PET-OMAD-S (machine-learned potential) predicts that InSbTe4 in C2/m has a lowest optical phonon at the zone centre (negative if imaginary) of 47.10 cm⁻¹.
PET-OMat-S (machine-learned potential) predicts that MgHfAgZn in F4̄3m has a lowest optical phonon at the zone centre (negative if imaginary) of 111.0 cm⁻¹.
SevenNet-0 (machine-learned potential) predicts that LuRu₂P₂ in I4/mmm has a lowest optical phonon at the zone centre (negative if imaginary) of -35.05 cm⁻¹.
PBEsol+U predicts that zinc hexafluorotitanate in Fm3̄m has a lowest optical phonon at the zone centre (negative if imaginary) of -72.98 cm⁻¹.